{"formula": "tetragonal HfWSn₂Si₄O₁₆", "sg": "P4̄m2", "xc": "DFT-PBEsol", "lattice parameter a [angstrom]": 6.559, "cell parameter along the c axis [angstrom]": 5.999}
{"formula": "ZrTiVN3", "sg": "P-3m1", "case": "S substituting for N (next to 6 Zr), 16.7% S", "xc": "DFT-PBE", "lattice parameter a [angstrom]": 3.105, "cell parameter along the c axis [angstrom]": 15.82, "⟨d⟩ from the doped site to its 6 NNs [angstrom]": 2.655, "ΔV/V (per-atom volumes) [%]": 8.500}
{"formula": "triclinic Cd₃HgZnSe₅", "sg": "P1", "case": "bismuth dopant on a selenium site (site 4 of 6), site fraction 1/20", "xc": "DFT (r2SCAN)", "lattice parameter a [angstrom]": 7.460, "lattice parameter b [angstrom]": 7.446, "cell parameter along the c axis [angstrom]": 11.39, "⟨d⟩ from the doped site to its 4 NNs [angstrom]": 2.798, "ΔV/V (per-atom volumes) [%]": 1.286}
{"formula": "tetragonal Pd₅InP", "sg": "P4/mmm", "case": "arsenic dopant on a phosphorus site, 25% As doping", "xc": "DFT (r2SCAN)", "lattice parameter a [angstrom]": 3.972, "cell parameter along the c axis [angstrom]": 6.979, "⟨d⟩ from the doped site to its 8 NNs [angstrom]": 2.484, "ΔV/V (per-atom volumes) [%]": 1.074}
{"formula": "In2B2AsP3", "sg": "Pm", "case": "Cd substituting for In (next to 4 P), 25% Cd", "xc": "DFT (r2SCAN)", "lattice parameter a [angstrom]": 6.338, "lattice parameter b [angstrom]": 3.643, "cell parameter along the c axis [angstrom]": 6.748, "⟨d⟩ from the doped site to its 4 NNs [angstrom]": 2.479, "ΔV/V (per-atom volumes) [%]": -2.069}
{"formula": "B1 YSb", "xc": "DFT-PBEsol", "lattice parameter a [angstrom]": 6.114, "experiment": "a = 6.165 Å (NaCl type)"}
{"formula": "monoclinic NbW₃Te₈", "sg": "Pm", "case": "tin dopant on a niobium site, site fraction 1/4", "xc": "PBE+D3(BJ)", "lattice parameter a [angstrom]": 6.353, "lattice parameter b [angstrom]": 3.511, "cell parameter along the c axis [angstrom]": 13.46, "⟨d⟩ from the doped site to its 8 NNs [angstrom]": 2.968, "ΔV/V (per-atom volumes) [%]": 1.328}
{"formula": "MoP2", "sg": "Cmc21", "case": "Se substituting for P (4-fold site), 1 in 24", "xc": "DFT-PBE", "lattice parameter a [angstrom]": 3.169, "lattice parameter b [angstrom]": 11.26, "cell parameter along the c axis [angstrom]": 5.019, "mean distance between the dopant and the closest atom [angstrom]": 2.283, "ΔV/V (per-atom volumes) [%]": 0.814}
{"formula": "monoclinic In₅GaSb₆", "sg": "Pm", "xc": "DFT-PBEsol", "lattice parameter a [angstrom]": 7.882, "lattice parameter b [angstrom]": 4.583, "cell parameter along the c axis [angstrom]": 11.18, "cell angle beta (conventional cell) [deg]": 90.12}
{"formula": "orthorhombic SnGeSeTe", "sg": "Pmn2₁", "xc": "rev-vdW-DF2", "lattice parameter a [angstrom]": 4.154, "lattice parameter b [angstrom]": 11.42, "cell parameter along the c axis [angstrom]": 4.713}
{"formula": "Zr₂CS MAX phase", "case": "chlorine dopant on a carbon site, site fraction 1/8", "xc": "DFT (r2SCAN)", "lattice parameter a [angstrom]": 3.469, "cell parameter along the c axis [angstrom]": 12.21, "⟨d⟩ from the doped site to its 6 NNs [angstrom]": 2.567, "ΔV/V (per-atom volumes) [%]": 2.529}
{"formula": "orthorhombic Pb₃ZrTi₂O₉", "sg": "Cmm2", "xc": "DFT-PBE", "lattice parameter a [angstrom]": 5.568, "lattice parameter b [angstrom]": 16.71, "cell parameter along the c axis [angstrom]": 4.615}
{"formula": "CdZn3Se3Te", "sg": "Pmm2", "xc": "DFT-PBE", "lattice parameter a [angstrom]": 4.212, "lattice parameter b [angstrom]": 4.214, "cell parameter along the c axis [angstrom]": 11.96}
{"formula": "Ti₃C₂Ge MAX phase", "case": "antimony dopant on a germanium site, site fraction 1/8", "xc": "DFT (r2SCAN)", "lattice parameter a [angstrom]": 3.097, "cell parameter along the c axis [angstrom]": 17.91, "⟨d⟩ from the doped site to its 12 NNs [angstrom]": 2.956, "ΔV/V (per-atom volumes) [%]": 1.014}
{"formula": "alpha-Pt₂Si", "case": "indium dopant on a silicon site, site fraction 1/8", "xc": "DFT-PBE", "lattice parameter a [angstrom]": 4.014, "cell parameter along the c axis [angstrom]": 6.058, "⟨d⟩ from the doped site to its 8 NNs [angstrom]": 2.670, "ΔV/V (per-atom volumes) [%]": 3.088}
{"formula": "rhombohedral FePd", "sg": "R3̄m", "case": "silver dopant on a palladium site, 25% Ag doping", "xc": "DFT-PBE", "lattice parameter a [angstrom]": 2.726, "cell parameter along the c axis [angstrom]": 13.21, "⟨d⟩ from the doped site to its 12 NNs [angstrom]": 2.716, "ΔV/V (per-atom volumes) [%]": 1.802}
{"formula": "orthorhombic MoSeTe", "sg": "Pnma", "xc": "r2SCAN+D3(BJ)", "lattice parameter a [angstrom]": 13.88, "lattice parameter b [angstrom]": 3.414, "cell parameter along the c axis [angstrom]": 5.897, "ρ_calc [g/cc]": 7.192, "average nearest-neighbor distance [angstrom]": 2.589, "mean interlayer d-spacing [angstrom]": 6.940}
{"formula": "tetragonal MgCu₂ZrC₂", "sg": "P4/mmm", "xc": "DFT-PBE", "lattice parameter a [angstrom]": 4.634, "cell parameter along the c axis [angstrom]": 3.778}
{"formula": "trigonal Mo₄SeTe₇", "sg": "P3m1", "case": "arsenic dopant on a tellurium site (site 3 of 7), site fraction 1/21", "xc": "r2SCAN+rVV10", "lattice parameter a [angstrom]": 3.513, "cell parameter along the c axis [angstrom]": 27.75, "⟨d⟩ from the doped site to its 3 NNs [angstrom]": 2.523, "ΔV/V (per-atom volumes) [%]": -1.501}
{"formula": "HfZrSe2Te2", "sg": "P-3m1", "case": "Nb substituting for Hf, 1 in 4", "xc": "r2SCAN+D3(BJ)", "lattice parameter a [angstrom]": 3.823, "cell parameter along the c axis [angstrom]": 12.98, "⟨d⟩ from the doped site to its 6 NNs [angstrom]": 2.822, "ΔV/V (per-atom volumes) [%]": -1.959}
{"formula": "monoclinic BaCd₂P₂", "sg": "C2/m", "xc": "DFT-PBEsol", "lattice parameter a [angstrom]": 7.564, "lattice parameter b [angstrom]": 4.369, "cell parameter along the c axis [angstrom]": 7.467, "ρ_calc [g/cc]": 5.707, "average nearest-neighbor distance [angstrom]": 2.751, "average distance from Ba to its 6 nearest neighbors [angstrom]": 3.206}
{"formula": "B20 CoGe", "case": "ruthenium dopant on a cobalt site, site fraction 1/16", "xc": "DFT-PBE", "lattice parameter a [angstrom]": 4.658, "⟨d⟩ from the doped site to its 13 NNs [angstrom]": 2.700, "ΔV/V (per-atom volumes) [%]": 1.262}
{"formula": "beta-Mg2P2O7", "sg": "C2/m", "xc": "DFT-PBEsol", "lattice parameter a [angstrom]": 6.447, "lattice parameter b [angstrom]": 8.302, "cell parameter along the c axis [angstrom]": 4.511, "cell angle beta (conventional cell) [deg]": 103.4}
{"formula": "zinc-blende MgSe", "case": "arsenic dopant on a selenium site, site fraction 1/16", "xc": "DFT-PBEsol", "lattice parameter a [angstrom]": 5.945, "⟨d⟩ from the doped site to its 4 NNs [angstrom]": 2.602, "ΔV/V (per-atom volumes) [%]": 0.463}